Computed values

Calculations on Na2PbOTe (P4/mmm) with vdW-DF2 yield a bulk modulus K of 39 GPa.
Calculations on PdSrCl6 (R-3m, rhombohedral) with r²SCAN yield a cell volume per atom of 27.5 Å3/atom.
With GGA-PBEsol, we obtain for BiAl2SbO8 (Cmmm, orthorhombic) a harmonic mean of the directional hole effective masses of 1.299 mₑ, a Hill shear modulus of 106.9 GPa, a Young's modulus E in the Hill approximation of 271.9 GPa, a polycrystalline Poisson's ratio ν (Hill average) of 0.272, an aggregate compressional wave velocity VP of 7.195 km/s and a vt (polycrystal) of 4.026 km/s.
With r²SCAN, we obtain for BiYK2SeS3 (Pm, monoclinic) a calculated energy band gap of 2.37 eV.